Within DFT (r2SCAN), a complex of a Li atom occupying a Ga lattice site and a F atom occupying an O lattice site (Li_Ga–F_O) in β-gallia (space group #12) (ground-state structure at each charge state q) (remark: not checked against measurements) is found to have an Ω_rel for q = -1 with E_F at the valence-band maximum of 0.4 Å^3, a relaxation volume of the defect with charge -1, electron chemical potential at the CBM of -6.8 Å^3, a sensitivity of the defect formation energy to biaxial tensile strain in the (001) plane, charge state -1, electron chemical potential at the VBM of -7 meV/% and a ∂E_form/∂ε for [100] uniaxial loading with free lateral relaxation, tensile strain positive, charge -1, Fermi energy at the VBM of -1 meV/%. Within DD-r²SCAN, a complex of a H interstitial and a N atom occupying an O lattice site (H_i–N_O) in magnesium monoxide (ground-state structure at each charge state q) (remark: not checked against measurements) is found to have a relaxation volume in charge state 0 of 5.2 Å^3, a slope of the defect formation energy versus biaxial strain in the (001) plane (tensile positive) for charge state 0 of -82 meV/%, a rate of change of the formation energy with uniaxial-stress tensile strain along [110], q = 0, lowest value over orientations of -57 meV/% and a highest slope of formation energy vs. tensile strain among defect orientations, uniaxial stress along [110], charge 0 of -20 meV/%. Within hybrid DFT (HSE06), a Se atom occupying an O lattice site (Se_O) in monoclinic hafnium dioxide (ground-state structure at each charge state q) (remark: not checked against measurements) is found to have a relaxation volume in charge state 0 of 6.7 Å^3, a slope of the defect formation energy versus biaxial strain in the (001) plane (tensile positive) for charge state 0 of -353 meV/% and a strain derivative of the defect formation energy under uniaxial tension along [100], charge state 0 of -31 meV/%. A complex of an As vacancy and a B atom occupying a Ga lattice site (V_As–B_Ga) in gallium monoarsenide (ground-state structure at each charge state q) was studied in DD-r²SCAN, where its Ω_rel for q = +3 with E_F at the valence-band maximum equals 7.7 Å^3, its relaxation volume of the defect with charge +3, electron chemical potential at the CBM equals 62.4 Å^3, its sensitivity of the defect formation energy to biaxial tensile strain in the (001) plane, charge state +3, electron chemical potential at the VBM equals -41 meV/%, its minimum ∂E_form/∂ε over orientations, uniaxial tension along [110] with lateral relaxation, charge state +3, Fermi level at E_v equals -43 meV/% and its maximum strain derivative of the defect formation energy over orientations, uniaxial tension along [110], charge state +3, Fermi level at the VBM equals 3 meV/%. Within DFT (r2SCAN), the Ti vacancy at the cation-centered (111) coherent twin boundary in titanium(III) nitride (space group #225) is found to have a relaxation volume far from the fault of -3.1 Å^3. Interstitial Hf in diamond cubic Si (space group Fd-3m) (in its lowest form at each charge) was studied in hybrid DFT (HSE06) (remark: the spin is unsure), where its relaxation volume in charge state 0 equals 11.3 Å^3, its slope of the defect formation energy versus biaxial strain in the (001) plane (tensile positive) for charge state 0 equals -87 meV/%, its rate of change of the formation energy with uniaxial-stress tensile strain along [110], q = 0, lowest value over orientations equals -42 meV/% and its highest slope of formation energy vs. tensile strain among defect orientations, uniaxial stress along [110], charge 0 equals -39 meV/%. A vanadium atom occupying a Ni lattice site in MnP-type nickel monosilicide (space group #62) was studied in DFT (PBEsol) (remark: not checked against measurements), where its trace of the relaxation volume tensor equals 5.4 Å^3, its on-site magnetic moment of the solute equals 0.0 μ_B, its defect-induced magnetic moment change ΔM equals 0.0 μ_B, its biaxial strain coefficient of the formation energy, (001) plane, tensile strain positive equals -15 meV/% and its slope of defect formation energy vs. axial tensile strain, uniaxial stress in the [100] direction equals -40 meV/%. A Ge vacancy (V_Ge) in rutile germanium oxide (ground-state structure at each charge state q) was studied in DD-r²SCAN (remark: the same atoms are lower as another defect; a doubtful state; not checked against measurements), where its relaxation volume in charge state 0 equals 9.2 Å^3.